[DFT-r2SCAN] F occupying the oxygen site in a-InGaZnO4 cooled from the melt at 3 K/ps, at an O site originally bonded to Ga at 1.88 Å, Zn at 2.02 Å, Zn at 2.10 Å, In at 2.29 Å, Fermi level at the conduction band minimum, against ½F2 and ½O2 (remark: a learned potential made the glass; not checked against measurements; one site in one model): formation energy (charge +1) = -1.10 eV